First-principles data

amorphous InGaZnO4, O atom (neighbours Zn at 1.96 Å (which has 4 O), Zn at 2.03 Å (4 O), In at 2.19 Å (6 O), In at 2.23 Å (6 O); 2.58 Å from the defect) at an O vacancy (charge +2; the missing O was bonded to 1 Ga and 2 Zn; nearest metals Zn at 2.2 Å, Ga at 2.5 Å, Zn at 2.8 Å, Ga at 3.1 Å and Ga at 3.5 Å), 1 eV broadening, energy scale calibrated to ZnO's measured peak by LAK with a full core hole on r²SCAN geometries (remark: not checked against measurements; a learned potential made the glass) => peak cross-section of the O K-edge absorption (1st of 3 peaks) 1.28 Mb, peak cross-section of the O K-edge absorption (2nd of 3 peaks) 0.61 Mb, peak cross-section of the O K-edge absorption (3rd of 3 peaks) 0.58 Mb